| compound | system | theory | remark | energy of the segregated solute minus that of the solute at an interstitial site in bulk NiSi [eV] |
|---|---|---|---|---|
| interstitial B at the coincidence interface of Pnma NiSi(010) with Ta-terminated WC-type TaN(0001) | most stable interstitial site, one solute atom per 1.42 nm², matched at 5:19 surface cells, rotated by 7.4°, TaN strained by 3.5% and -3% | DFT-r2SCAN | not checked against measurements; an idealized interface, with no sites tried inside the TaN | -2.16 |